DFT results

Si, B$_{\mathrm{Si}}$-Cr$_{\mathrm{i}}$, charge +1, spin 2, about Cs symmetry, nucleus: Si with 4 Si at 2.35 to 2.45 Å and 1 Cr at 2.50 Å, 2.5 Å from the atom with the most spin | HSE06 (remark: the isotropic part lacks core polarization) | isotropic ²⁹Si hyperfine coupling a 7.00 MHz | axial ²⁹Si hyperfine coupling b (A∥ = a + 2b) 0.90 MHz
beta-Si3N4 [P63/m], P on Si's site next to a vacancy of N, charge +1, spin 1/2, on the N site with 3 Si at a mean 1.74 Å, about C1 symmetry, nucleus: Si with 3 N at 1.73 to 1.75 Å, 2.96 Å from the atom with the most spin | DD-PBE0 on HSE06 geometries (remark: this charge is never the stable one; the isotropic part lacks core polarization) | isotropic ²⁹Si hyperfine coupling a -241 MHz | axial ²⁹Si hyperfine coupling b (A∥ = a + 2b) -19.7 MHz